Simulation summary

DFT-PBE gives BaCaTi2O6 [P4/mmm] a ρ_calc of 4.947 g/cm^3, a nearest-neighbor distance averaged over all atoms of 2.138 Å, an avg. distance from Ba to its 12 NNs of 2.821 Å and an avg. distance from Ca to its 12 NNs of 2.775 Å.
DFT-PBEsol gives tetragonal CdAlGaTe4 [I-4] a ρ_calc of 5.420 g/cm^3, a nearest-neighbor distance averaged over all atoms of 2.658 Å, a cell length a of 6.100 Å, a cell length c of 11.85 Å, an avg. distance from Al to its 4 NNs of 2.631 Å and an avg. distance from Ga to its 4 NNs of 2.645 Å.
DFT-PBEsol gives Cs2LiGaHF5 [Cm] a ρ_calc of 4.349 g/cm^3, a nearest-neighbor distance averaged over all atoms of 2.098 Å, a cell length a of 10.60 Å, a length of lattice vector b of 6.241 Å, a cell length c of 5.061 Å and a β angle of the conventional unit cell of 90.38 °.
DFT-PBEsol gives monoclinic Zn2Cd2S3Se [Cm] a ρ_calc of 4.864 g/cm^3, a nearest-neighbor distance averaged over all atoms of 2.403 Å, a cell length a of 14.72 Å, a length of lattice vector b of 3.973 Å, a cell length c of 6.966 Å and a β angle of the conventional unit cell of 117.2 °.
DFT-PBEsol gives tetragonal La2PtO4 [I4/mmm] a ρ_calc of 8.722 g/cm^3, a nearest-neighbor distance averaged over all atoms of 2.215 Å and an avg. distance from Pt to its 4 NNs of 2.017 Å.
DFT-r2SCAN gives ZrTi3Re8 [P3m1] a ρ_calc of 14.51 g/cm^3, a nearest-neighbor distance averaged over all atoms of 2.690 Å, a cell length a of 5.190 Å, a cell length c of 8.460 Å, an avg. distance from Zr to its 16 NNs of 3.084 Å and an avg. distance from Ti to its 16 NNs of 3.066 Å.
rev-vdW-DF2 gives monoclinic Hf2Mo2SeTe7 [Pm] a ρ_calc of 7.806 g/cm^3, a nearest-neighbor distance averaged over all atoms of 2.752 Å, a cell length a of 6.356 Å, a length of lattice vector b of 3.663 Å, a cell length c of 13.90 Å and a β angle of the conventional unit cell of 90.20 °.
DFT-PBE predicts that orthorhombic ZrTi2C3 [Immm] has a ρ_calc of 5.511 g/cm^3, a nearest-neighbor distance averaged over all atoms of 2.198 Å, a cell length a of 3.162 Å, a length of lattice vector b of 4.487 Å, a cell length c of 9.473 Å and an avg. distance from Zr to its 6 NNs of 2.275 Å.
DFT-PBE predicts that rhombohedral K2Ba3SrCa2 [R3m] has a ρ_calc of 2.335 g/cm^3, a nearest-neighbor distance averaged over all atoms of 4.201 Å, a cell length a of 6.917 Å, a cell length c of 33.88 Å, an avg. distance from Sr to its 8 NNs of 4.219 Å and an avg. distance from Ca to its 8 NNs of 4.236 Å.
DFT-PBEsol gives orthorhombic HfZr2N4 [Imma] a ρ_calc of 7.470 g/cm^3, a nearest-neighbor distance averaged over all atoms of 2.117 Å, a cell length a of 6.383 Å, a length of lattice vector b of 6.416 Å, a cell length c of 9.052 Å and an avg. distance from Hf to its 4 NNs of 2.181 Å.
DFT-PBEsol gives monoclinic Bi2O2Te [C2/m] a ρ_calc of 9.648 g/cm^3, a nearest-neighbor distance averaged over all atoms of 2.548 Å and an avg. distance from Te to its 20 NNs of 3.646 Å.
DFT-PBE gives tetragonal SrCaHgSn [I-4m2] a ρ_calc of 6.011 g/cm^3, a nearest-neighbor distance averaged over all atoms of 3.423 Å, an avg. distance from Sr to its 8 NNs of 3.423 Å and an avg. distance from Ca to its 8 NNs of 3.423 Å.
DFT-PBEsol gives tetragonal ordered Si2.5Ge0.5N4 [I-4] a ρ_calc of 3.905 g/cm^3, a nearest-neighbor distance averaged over all atoms of 1.749 Å, a cell length a of 6.498 Å, a cell length c of 6.547 Å, an avg. distance from Ge to its 4 NNs of 1.834 Å and an avg. distance from Si to its 4 NNs of 1.750 Å.
DFT-r2SCAN gives trigonal Ba2SrTi3O9 [P-3m1] a ρ_calc of 5.766 g/cm^3, a nearest-neighbor distance averaged over all atoms of 2.144 Å, a cell length a of 5.610 Å, a cell length c of 6.865 Å, an avg. distance from Ba to its 12 NNs of 2.811 Å and an avg. distance from Sr to its 12 NNs of 2.790 Å.
DFT-PBEsol gives monoclinic Na3Li2ReO6 [C2] a ρ_calc of 4.695 g/cm^3, a nearest-neighbor distance averaged over all atoms of 2.016 Å, a cell length a of 5.393 Å, a length of lattice vector b of 9.461 Å, a cell length c of 5.532 Å and a β angle of the conventional unit cell of 113.8 °.
DFT (LDA) predicts that LaLuN2 [P4/mmm] has a ρ_calc of 9.242 g/cm^3, a nearest-neighbor distance averaged over all atoms of 2.484 Å, an avg. distance from Lu to its 6 NNs of 2.486 Å and an avg. distance from La to its 6 NNs of 2.486 Å.
DFT-PBEsol predicts that orthorhombic LaCo2Ni2Zn [Ama2] has a ρ_calc of 8.540 g/cm^3, a nearest-neighbor distance averaged over all atoms of 2.495 Å, a cell length a of 7.828 Å, a length of lattice vector b of 5.087 Å, a cell length c of 8.585 Å and an avg. distance from Ni to its 6 NNs of 2.439 Å.
DFT-PBE gives spinel ZnIn2O4 [Fd-3m] a ρ_calc of 6.425 g/cm^3, a nearest-neighbor distance averaged over all atoms of 2.100 Å, a cell length a of 9.054 Å and an avg. distance from Zn to its 4 NNs of 2.057 Å.
DFT-PBEsol predicts that cubic ZrO2 [Fm-3m] has a ρ_calc of 6.290 g/cm^3, a nearest-neighbor distance averaged over all atoms of 2.194 Å, a cell length a of 5.067 Å and an avg. distance from Zr to its 6 NNs of 2.194 Å. In the lab, it shows a density of 5.9 g/cm³ (cubic, stabilised with CaO) and a = 5.07 Å (fluorite).
DFT-PBE predicts that Pt2CoNiGa3Al3 [Pm] has a ρ_calc of 8.690 g/cm^3, a nearest-neighbor distance averaged over all atoms of 2.480 Å, a cell length a of 5.109 Å, a length of lattice vector b of 4.140 Å, a cell length c of 7.208 Å and a β angle of the conventional unit cell of 90.05 °.
DFT-PBEsol predicts that orthorhombic CaSnTa2O7 [Imma] has a ρ_calc of 7.232 g/cm^3, a nearest-neighbor distance averaged over all atoms of 2.059 Å, a cell length a of 7.399 Å, a length of lattice vector b of 7.467 Å, a cell length c of 10.52 Å and an avg. distance from Ca to its 2 NNs of 2.246 Å.
DFT-PBEsol predicts that cubic Y3ErNi4Sb4 [P-43m] has a ρ_calc of 7.787 g/cm^3, a nearest-neighbor distance averaged over all atoms of 2.715 Å, a cell length a of 6.270 Å, an avg. distance from Er to its 4 NNs of 2.716 Å and an avg. distance from Y to its 4 NNs of 2.715 Å.
DFT-PBEsol gives cubic SnPb3F8 [Pm-3m] a ρ_calc of 7.333 g/cm^3, a nearest-neighbor distance averaged over all atoms of 2.525 Å, a cell length a of 5.868 Å, an avg. distance from Pb to its 8 NNs of 2.549 Å and an avg. distance from Sn to its 8 NNs of 2.517 Å.
DFT-PBE predicts that cubic V4Co4Sn3Si [P-43m] has a ρ_calc of 7.343 g/cm^3, a nearest-neighbor distance averaged over all atoms of 2.438 Å, a cell length a of 5.711 Å, an avg. distance from Si to its 4 NNs of 2.365 Å and an avg. distance from Sn to its 4 NNs of 2.511 Å.